Task: estimate the LDA (VWN) result for SrSiAsP in I212121 (remark: doubtful: it includes the strain energy of another functional's geometry).
Answer: ΔH_mix relative to SrSiAs2 (I-42d) and SrSiP2 (I-42d) 5.700 meV per atom